{"formula": "ZB InP", "case": "C-vacancy pair (C_P–V_P), charge +1, spin 1/2, about Cs symmetry, nucleus: In with 3 P at 2.52 Å, 4.43 Å from the atom with the most spin, mean of 2 alike", "xc": "r2SCAN on HSE06 geometries", "remark": "this charge is never the stable one; the isotropic part lacks core polarization; in a test radical the isotropic part was over 25% off the all-electron value", "isotropic ¹¹⁵In hyperfine coupling a [MHz]": 80.0, "axial ¹¹⁵In hyperfine coupling b (A∥ = a + 2b) [MHz]": 38.7}